We ran derived from perturbation theory for the dielectric response (r2SCAN) on vanadium dioxyfluoride (VO2F) (#4) and found that its maximum refractive index n over all polarization directions is 2.36 and its largest principal Born effective charge of V is 7.05 e.